potassium hafnium fluoride in P-62m
functional: GW (G₀W₀@HSE06)
calculated electronic band gap: 11.09 eV

In2TeS, sheet
functional: HSE06
remark: doubtful
ionization potential: 6.17 eV

(11-20) Ge4PdPt2 surface in R-3m, slab thickness = 6.0 Å
functional: r2SCAN
surface energy per unit area: 0.96 J m⁻²

(001) ScTi3 surface in Pmmn, slab thickness = 10.4 Å
functional: PET-OMat-S (machine-learned potential)
surface energy per unit area: 1.35 J m⁻²

(10-10) In3PdRh2Y3 surface in P-62m, slab thickness = 6.5 Å
functional: SCAN+rVV10
N(E) within ~0.2 eV of EF: 0.671 states/eV per atom

CuGaGe3 in P3121
functional: optPBE-vdW
remark: doubtful: it includes the strain energy of another functional's geometry
formation energy from the elements: 0.18 eV atom⁻¹

Fe11Si5 in Pm-3m, Ir dopant on a Si site (site 3 of 3), 1 of 10 replaced
functional: SevenNet-l3i5 (machine-learned potential)
substitution energy: 2.32 eV

Ba5Ga2SrZn6 in P1, dopants close together
functional: r2SCAN
lattice parameter a: 6.170 angstrom
unit cell dimension b: 9.499 angstrom
c-axis lattice parameter: 15.11 angstrom
d_min(Sr–Sr): 3.963 angstrom

(11-20) As2Bi2Hf3Zr surface in P3m1, slab thickness = 5.9 Å
functional: r2SCAN
surface energy per unit area: 1.35 J m⁻²

B2FeMn2 in P4/mbm
functional: HISS
calculated electronic band gap: 0.00 eV

CaLa2Zn in P4/mmm
functional: HSE06
N(E) within ~0.4 eV of EF: 0.798 states/eV per atom

Mn2GeBr6 in C2/m, Cu substituting for Mn, 1 in 8
functional: HLE16
net magnetic moment of the simulation cell (spin only): 35.95 μ_B
maximum local spin moment: 4.637 μ_B

(100) Ge2Mn2Yb surface in I4/mmm, slab thickness = 7.8 Å
functional: HSE06
remark: doubtful
work function φ: 3.78 eV

Si2Ti2V in P4/mbm
functional: PBEsol
N(E) within ~0.4 eV of EF: 0.620 states/eV per atom

CsS2Sc in P63/mmc, Lu dopant on a Sc site, 1 of 8 replaced
functional: DD-RSH-CAM
calculated widest band gap in the vicinity of the Fermi level: 3.352 eV
calculated E_LUMO − E_HOMO: 3.352 eV

Hf3S5Se5Ti2 in Cm, free-standing 2D crystal, N = 2 layers
functional: r2SCAN
conduction band minimum below the vacuum level: 5.53 eV

(010) Se3V2 surface in P21/m, slab thickness = 11.4 Å
functional: r2SCAN
work function φ: 5.04 eV

YInSe3 in P21/m
functional: PBEsol
directionally averaged hole effective mass (harmonic mean): 0.398 m₀
polycrystalline shear modulus in the Voigt-Reuss-Hill approximation: 9.71 GPa
VRH Young's modulus: 25.84 GPa
Poisson's ratio (Voigt–Reuss–Hill average): 0.330
polycrystalline longitudinal sound velocity: 2.768 km s⁻¹

In2Te5 in C2/m, sheet, 3 layers
functional: HSE06+D3
cleavage energy: 0.21 J m⁻²

copper zinc tin selenide in I-42m, Pt dopant on a Sn site, 1 of 4 replaced
functional: r2SCAN+rVV10
calculated E_LUMO − E_HOMO: 0.000 eV

SrIn2SnO6 in R-3, (11-20) surface, 8.3 Å film
functional: PBEsol
surface energy per unit area: 1.04 J m⁻²

AlGaMgS3Se in P1
functional: PET-OMat-S (machine-learned potential)
average volume per atom: 23.6 Å^3/atom

GeMgYb in Pnma, neutral Mg-on-Ge antisite defect, 24 atoms per supercell, pure elements as reference
functional: MS-PBEl
remark: doubtful: it includes the strain energy of another functional's geometry
defect formation enthalpy ΔHf: 3.03 eV

Ag2HgGeTe4 in I-4, Co substituting for Ag (site 1 of 2), 1 in 8
functional: PBEsol+SOC
remark: doubtful
net magnetic moment of the simulation cell (spin only): 2.037 μ_B